DFT results

GGA-PBEsol run on PdRh2Ru in R-3m, No. 166, (11-20) face, 4.0 Å thick layer finished: electron work function = 4.58 eV
PET-MAD-S 1.6 (machine-learned potential) run on K2O6SnTa in Fm-3m, No. 225, In_{Sn} center, substitution level 1/4 finished: energy of substitution = 2.45 eV
GGA-PBEsol run on Co2Fe3Ni2 in R3m, No. 160 finished: lowest zone-centre optic mode frequency (negative when imaginary) = 14.11 cm-1
vdW-DF2 run on C2InV5 in Immm, No. 71 finished: DOS within ~0.4 eV of E_F = 0.745 states/eV per atom
HSE run on Hg7Se2Te5 in Cm, No. 8 finished: enthalpy of formation = -0.28 eV/atom
LDA run on BIn2NP2 in P3m1, No. 156, neutral O_{i} center, cell size N_atoms = 24 finished: DOS within ~0.4 eV of E_F = 0.098 states/eV per atom
GGA-PBEsol run on NbSi3Ta3 in Cmcm, No. 63 finished: DOS within ~0.4 eV of E_F = 0.521 states/eV per atom, ΔE_mix vs. I4/mmm Nb4Si3 and I4/mmm Ta4Si3 = 0.632 meV per atom
r²SCAN run on Na2O4Rb2Th in C2/m, No. 12, Ba_{Na} center, substitution level 1/6 finished: energy of substitution = -0.30 eV